Simulation summary

## β-Si₃N₄, complex of a silicon-on-nitrogen antisite defect and an oxygen-for-nitrogen substitution, minimum-energy configuration at every charge state
HSE06 hybrid DFT results
remark: not checked against measurements
(−/2−) charge transition level above the VBM: 4.32 eV
rate of change with pressure of ET − EV for the (-1/-2) level: -1 meV/GPa
d[EC − ε(-1/-2)]/dP: 15 meV/GPa

## NH-covered Sc/Si-terminated ScSi(010) (c < a < b setting), lateral cell area: 1.16 nm²
rev-vdW-DF2 results
remark: the surface itself rearranges; at best metastable in rev-vdW-DF2; may be far too high, as forms that rebuild the surface were set aside
work function at an adsorbate density of 13.8 nm⁻²: 2.92 eV
mean Bader partial charge summed over each adsorbate, at 13.8 adsorbates per square nanometer: -1.40 e

## reaction Cu(dmap)2* + H* → Cu(dmap)* + Hdmap* on Cu(111), Hdmap: 1-dimethylamino-2-propanol, dmap: 1-dimethylamino-2-propoxide
RPBE//rev-vdW-DF2 results
remark: the saddle is only one stage's, and another may be higher; DFT didn't follow the whole path
activation energy relative to the separately adsorbed reactants: 0.86 eV

## amorphous In-Ga-Zn-O (In:Ga:Zn = 3:2:1), In atom (neighbours O at 2.08, 2.15, 2.15, 2.27 and 2.55 Å; nearest metal Zn at 3.13 Å; 2.15 Å from the defect) with the most spin in its sphere at an O vacancy (charge +1; the missing O was bonded to 2 In and 2 Ga; nearest metals In at 2.1 Å, Ga at 2.3 Å, In at 2.3 Å, Ga at 2.4 Å and In at 3.0 Å)
r2SCAN meta-GGA results
remark: not checked against measurements; a learned potential made the glass; it may ionize in a larger cell; this method's Ga and In couplings were 30 to 70% too small in two measured radicals; the isotropic part lacks core polarization; this form is never the stable one in HSE06
isotropic ¹¹⁵In HFCC: 3278 MHz
smallest-magnitude principal value of the ¹¹⁵In hyperfine tensor: 3228 MHz
principal ¹¹⁵In hyperfine coupling constant of intermediate magnitude: 3229 MHz
principal value of A(¹¹⁵In) with the largest magnitude: 3376 MHz